Calculated properties

The neutral Al vacancy (site 2 of 2) in lithium silver aluminum selenide (LiAgAl2Se4) (I-4, no. 82) (32 atoms/cell) was studied in r²SCAN+D4, where its net spin moment of the cell equals 3 μB and its largest spin moment on one atom equals 0.323 μB.
Within AM05, the neutral Se vacancy in a sheet of O3PdSe (40 atoms/cell) is found to have a net spin moment of the cell of 1.999 μB and a largest spin moment on one atom of 0.454 μB.
Within DFT (PBEsol), the neutral Rb vacancy in rubidium lead telluride (Rb2PbTe2) (Ibam, no. 72) (30 atoms/cell) (remark: doubtful) is found to have a net spin moment of the cell of 0.450 μB and a largest spin moment on one atom of 0.050 μB.
Within r2SCAN meta-GGA, the neutral Mn vacancy in calcium manganese tin selenide (Ca2MnSnSe4) (P2/m, no. 10) (32 atoms/cell) is found to have a net spin moment of the cell of 13 μB and a largest spin moment on one atom of 4.604 μB.
Within r2SCAN meta-GGA, the neutral O vacancy (next to 2 Ti) in barium titanium oxide (BaTiO3) (Pm, no. 6) (30 atoms/cell) is found to have a net spin moment of the cell of 1.974 μB and a largest spin moment on one atom of 0.323 μB.
Substitutional Ag on the Zn site (site 4 of 6) in MgS2Se2Zn3 (P3m1, no. 156) (site fraction 1/18) was studied in optPBE-vdW (remark: doubtful), where its net spin moment of the cell equals 0.475 μB and its largest spin moment on one atom equals 0.066 μB.
Within MS0, substitutional In on the Si site in reidite (O4SiZr) (site fraction 1/10) is found to have a net spin moment of the cell of 0.999 μB and a largest spin moment on one atom of 0.080 μB.
Hf substituting for In in InGaS3 (P61) (1 in 6) was studied in DFT-LDA (remark: doubtful: the moment doesn't fit the electron count, so bands are partly filled on this k-mesh), where its net spin moment of the cell equals 0.874 μB and its largest spin moment on one atom equals 0.235 μB.
Within AM05, substitutional O on the N site (next to 1 Ge and 3 Si) in Ge2N8Si3Sn (R-3m, no. 166) (site fraction 1/16) (remark: doubtful: the moment doesn't fit the electron count, so bands are partly filled on this k-mesh) is found to have a net spin moment of the cell of 0.560 μB and a largest spin moment on one atom of 0.189 μB.
Within MS0, substitutional Pd on the Ta site in tantalum oxide (Ta2O5) (Cmmm, no. 65) (with 12.5% palladium) is found to have a net spin moment of the cell of 1 μB and a largest spin moment on one atom of 0.297 μB.
Within r2SCAN meta-GGA, Fe substituting for Ir in Mg2IrInO6 (R3) (1 in 4) (remark: not the ground state) is found to have a net spin moment of the cell of 9 μB and a largest spin moment on one atom of 2.498 μB.
A neutral Sb vacancy (site 3 of 5) in Ga4Al6P5Sb5 (P1) (40-atom cell) was studied in r²SCAN+D4 (remark: doubtful), where its net spin moment of the cell equals 0.111 μB and its largest spin moment on one atom equals 0.027 μB.
Within r²SCAN+D4, a neutral native Cl interstitial in barium zinc chloride (BaZnCl4) (Pbcn, no. 60) (24 atoms/cell) is found to have a net spin moment of the cell of 1 μB and a largest spin moment on one atom of 0.559 μB.
Within mBEEF, the neutral Ga vacancy in B2CrGaO6 (R-3, no. 148) (40 atoms/cell) is found to have a net spin moment of the cell of 8.999 μB and a largest spin moment on one atom of 2.914 μB.
Substitutional Zn on the Li site in FeLiO4Si (Pc, no. 7) (site fraction 1/4) was studied in DFT (PBEsol), where its net spin moment of the cell equals 19 μB and its largest spin moment on one atom equals 3.627 μB.
A neutral native Ga interstitial in scandium gallium oxide (ScGaO3) (R3, no. 146) (40 atoms/cell) was studied in DFT (PBEsol), where its net spin moment of the cell equals 1 μB and its largest spin moment on one atom equals 0.106 μB.
Substitutional Ga on the Si site in MgO7Si2Sn (C2, no. 5) (site fraction 1/6) was studied in DFT (PBEsol), where its net spin moment of the cell equals 1 μB and its largest spin moment on one atom equals 0.126 μB.
A neutral native F interstitial in cesium copper hafnium fluoride (Cs2Cu3HfF12) (R-3m, no. 166) (36 atoms/cell) was studied in PBEsol+U (remark: not the ground state; doubtful: the moment doesn't fit the electron count, so bands are partly filled on this k-mesh), where its net spin moment of the cell equals 6.556 μB and its largest spin moment on one atom equals 0.895 μB.
Neutral H in an interstitial position in barium titanium fluoride (BaTiF5) (C2/c, no. 15) (42 atoms/cell) was studied in DFT (PBEsol), where its net spin moment of the cell equals 5 μB and its largest spin moment on one atom equals 0.687 μB.
Within BEEF-vdW, a neutral Ti vacancy in MnB2TiO6 (R-3) (40-atom cell) is found to have a net spin moment of the cell of 16 μB and a largest spin moment on one atom of 3.834 μB.
Within rVV10, the neutral Br vacancy in Br4MoO (I4, no. 79) (30 atoms/cell) (remark: doubtful: the moment doesn't fit the electron count, so bands are partly filled on this k-mesh) is found to have a net spin moment of the cell of 0.778 μB and a largest spin moment on one atom of 0.195 μB.
Substitutional Sb on the Se site (site 7 of 8) in magnesium cadmium zinc selenide (Mg3Cd2Zn3Se8) (Pm, no. 6) (site fraction 1/16) was studied in DFT (PBEsol) (remark: doubtful: the moment doesn't fit the electron count, so bands are partly filled on this k-mesh), where its net spin moment of the cell equals 0.774 μB and its largest spin moment on one atom equals 0.253 μB.
Within GAM, a neutral Ac vacancy in AcScO3 (R-3c) (40-atom cell) is found to have a net spin moment of the cell of 3 μB and a largest spin moment on one atom of 0.201 μB.
Within r²SCAN+D3(BJ), a neutral Ba-on-Zr antisite defect in BaO5SiZr (C2/c, no. 15) (32 atoms/cell) is found to have a net spin moment of the cell of 2 μB and a largest spin moment on one atom of 0.566 μB.
The neutral Zn vacancy (site 1 of 4) in magnesium cadmium zinc oxide (Mg2CdZn4O7) (R3m, no. 160) (42 atoms/cell) was studied in DFT (PBEsol) (remark: doubtful: the moment doesn't fit the electron count, so bands are partly filled on this k-mesh), where its net spin moment of the cell equals 1.75 μB and its largest spin moment on one atom equals 0.341 μB.
Within HISS, the neutral Hf vacancy (site 1 of 3) in hafnium chromium nitride (Hf5CrN6) (P2/m, no. 10) (24 atoms/cell) is found to have a net spin moment of the cell of 4.575 μB and a largest spin moment on one atom of 2.466 μB.
Within DFT (PBEsol), substitutional Mo on the Si site in O3SiZn (Ibam, no. 72) (site fraction 1/8) is found to have a net spin moment of the cell of 2 μB and a largest spin moment on one atom of 0.961 μB.
Within DFT-LDA, substitutional Cu on the Ge site in ilmenite-type GeO3Zn (site fraction 1/8) is found to have a net spin moment of the cell of 1 μB and a largest spin moment on one atom of 0.468 μB.
Within revTPSS, substitutional In on the Hf site in HfO6RaSnSr (F-43m, no. 216) (site fraction 1/4) (remark: doubtful) is found to have a net spin moment of the cell of 0.307 μB and a largest spin moment on one atom of 0.023 μB.
Within PBEsol+SOC, Ir substituting for Mg in post-perovskite MgGeO3 (Cmcm) (1 in 6) is found to have a net spin moment of the cell of 0.941 μB, a largest spin moment on one atom of 0.642 μB and a largest orbital moment on one atom, in size of 0.340 μB.
Within MS-B86bl, Sn substituting for P in BaFe2P2O8 (R-3) (12.5% Sn) is found to have a net spin moment of the cell of 33 μB and a largest spin moment on one atom of 3.735 μB.
Within SCAN+rVV10, a neutral Zn-on-S antisite defect in SSe2TeZn4 (I-4, no. 82) (32 atoms/cell) (remark: doubtful: the moment doesn't fit the electron count, so bands are partly filled on this k-mesh) is found to have a net spin moment of the cell of 0.814 μB and a largest spin moment on one atom of 0.093 μB.